Simulation summary

Compound & Space group & Case & Method & Remark & Result \\
\hline
epitaxial Au strained to the in-plane lattice of Re(0001) & - & - & rev-vdW-DF2 & the same calculation in r2SCAN+rVV10 missed its lab check on wetting & energy change per atom on transferring metal from its unstrained bulk to monolayer 1 (negative when it wets) -0.45 eV; layer-resolved formation energy per atom, ML 2, relative to unstrained bulk metal -0.02 eV; layer-resolved formation energy per atom, ML 3, relative to unstrained bulk metal 0.03 eV; difference in surface energy between the 1 ML-covered and clean substrate, film atoms referenced to the bulk metal -1.09 J/m2; cohesive energy per atom of the first monolayer on the substrate, including film–substrate bonding, vs. free atoms (positive = bound) 3.82 eV; energy per atom to bury the first monolayer beneath the top substrate layer 1.61 eV \\
O⁻ + PtO dissociation channel of isolated PtO$_{2}$⁻ & - & - & ωB97M-V//ωB97X-D3(BJ) & not checked against measurements; unsure, as CCSD(T) disagrees & ΔE of dissociation at 0 K 5.85 eV \\
Si–O bond cleavage in Si(OSiH$_{3}$)$_{2}$F-OSiH$_{3}$ (a cluster model of SiO$_{2}$) by HF in aqueous solution & - & 3 added explicit waters, c(etchant) = 1 mol/L, along the associative path & r²SCAN-D4/SMD//B3LYP-D4 & this method missed its lab check & Gibbs free energy of activation ΔG‡ at 25 °C for the greatest climb from the reactants or any previously reached minimum 46.0 kJ/mol; log10 of the pseudo-first-order Eyring rate constant per bond in s⁻¹ at 25 °C and 1 mol/L etchant 4.7 \\
bare Ru(0001) & - & isopropoxodimethylaluminium adsorbed on a full inhibitor layer of (dimethylamino)trimethylsilane (bound by SiMe3(NMe2) → SiC5H14N* + ½ H2; 1.9 per nm²), less one molecule per cell,, 1.57 nm² cell & transition-state theory on rev-vdW-DF2//r²SCAN+rVV10 & not checked against measurements; with estimated vibrations & Arrhenius E$_{des}$ for intact molecular desorption at 250 °C 1.84 eV; log10 of the molecular desorption rate constant in s⁻¹ at 150 °C -2.3; log10 of the molecular desorption rate constant in s⁻¹ at 250 °C 1.9; log10 of the molecular desorption rate constant in s⁻¹ at 350 °C 4.7 \\
interstitial hydrogen near the interface between amorphous HfO$_{2}$ and the underlying amorphous In$_{3}$GaZn$_{2}$O$_{8}$ & - & z = 0.6 Å into a-HfO$_{2}$ (z = 0 at interface 1), nearest bonded atoms 1 O at q = +1, 2 Hf and 1 Zn at q = -1 & HSE06 & one site in one model; this method missed its lab check & defect effective U parameter centered on charge state 0 -3.48 eV \\
the gas-phase oxidative addition RhCp + NH3 → RhH(NH2)Cp & - & - & ωB97X-D3(BJ) & - & Δ‡S at 298 K and 1 bar (triplet path, vs. separated reactants) -127.7 J/(mol K); change in zero-point energy on going from the free reactants to the triplet transition state -5.7 kJ/mol \\
unsupported (011) nanosheet comprising 8 cationic layers of antipolar Pbca-Hf$_{0.5}$Zr$_{0.5}$O$_{2}$ & - & indexing cell: 10.0 × 5.2 × 5.1 Å, cation order: alternating Hf/Zr planes, adsorbates: none & r²SCAN+rVV10 & not checked against measurements & ⟨M–O⟩ bond length of 2-coordinated O at the lower-vacuum-level termination 2.01 angstrom; mean Bader (AIM) charge per O atom bonded to 2 cations at the face whose vacuum level lies lower -1.27 e; ⟨M–O⟩ bond length of 3-coordinated O at the lower-vacuum-level termination 2.14 angstrom; mean Bader (AIM) charge per O atom bonded to 3 cations at the face whose vacuum level lies lower -1.32 e \\
stack of amorphous Al2O3 on bixbyite In2O3(001) & - & interface ID: 1 & r2SCAN & one small model of the interface; the same calculation in HSE06 missed its lab check & valence band offset (VBM of bixbyite In2O3 less that of amorphous Al2O3) 0.05 eV; conduction band offset (CBM of amorphous Al2O3 less that of bixbyite In2O3) 2.65 eV \\
c-boron monoarsenide & - & point defect Sn$_\text{B}$, q = +1, no scattering by free electrons or holes & HSE06 (partly with r²SCAN force constants) + T-matrix and Boltzmann transport & the same calculation in r2SCAN missed its lab check on dopants that give free carriers; from a small supercell, whose images affect the defect strongly & defect concentration giving Δκ$_{L}$/κ$_{L}$,0 = −10% at 300 K 4.4e+17 per cm³; defect concentration giving Δκ$_{L}$/κ$_{L}$,0 = −50% at 300 K 4.8e+18 per cm³ \\
amorphous SiO$_{2}$ surface with an OH density of 4.1 nm⁻² & - & etch step (*O)3SiF + HF(g) → (*O)2SiF2 + *OH (HF breaking the Si-O back bond), bonded neighbors of one Si in the initial state: F (1.58 Å), O (1.60 Å), O (1.61 Å), O (1.63 Å), lateral cell area 1.45 nm² & transition-state theory on HSE06-D3(BJ)//r²SCAN+rVV10 & r2SCAN+rVV10 missed its lab check on barriers; one patch of a glass that a learned potential made; one site of one small amorphous model; the reference surface relaxed to a lower form; the surface is metastable, as it has a lower form & log10(rate/s⁻¹) per free site, from the gas at 1 Torr and 25 °C -12.4; log10(rate/s⁻¹) per free site, from the gas at 1 Torr and 250 °C -6.1; log10(rate/s⁻¹) per free site, from the gas at 1 Torr and 600 °C -2.6; log10 of the kinetic constant in s⁻¹ for the adsorbed molecule passing over the barrier at 25 °C -8.4; log10 of the kinetic constant in s⁻¹ for the adsorbed molecule passing over the barrier at 250 °C 0.5; log10 of the kinetic constant in s⁻¹ for the adsorbed molecule passing over the barrier at 600 °C 5.2 \\
Zr$_{2}$Ag & I4/mmm & r2SCAN-relaxed structure & LAK & - & ρ₀λ product along a (constant mean free path approximation) 18.5 ×10⁻¹⁶ Ω m²; c-axis ρ₀λ figure of merit in the constant-mean-free-path approximation 17.4 ×10⁻¹⁶ Ω m²; product of bulk resistivity and electron mean free path ρ$_{0λ}$ (constant λ, conductivity averaged over directions) 18.1 ×10⁻¹⁶ Ω m² \\
two-atom system of uncharged Na and Cu in free space & - & best candidate found for the electronic ground state & scalar-relativistic r²SCAN & - & HOMO energy at 0.15 Å -2.95 eV; HOMO energy at 0.2 Å -3.28 eV; HOMO energy at 0.25 Å -3.31 eV; HOMO energy at 0.3 Å -5.37 eV; HOMO energy at 0.35 Å -5.03 eV; HOMO energy at 0.4 Å -4.61 eV \\